First-principles data

cubic scandium sesquioxide (Ia-3), F at the O position (F_O) by HSE06 → minimum F–Sc interatomic distance in charge state +1 2.18 Å, off-center distance of the F dopant, charge state +1 0.06 Å, minimum F–Sc interatomic distance in charge state 0 2.19 Å, off-center distance of the F dopant, charge state 0 0.06 Å, minimum F–Sc interatomic distance in charge state -1 2.10 Å, off-center distance of the F dopant, charge state -1 0.27 Å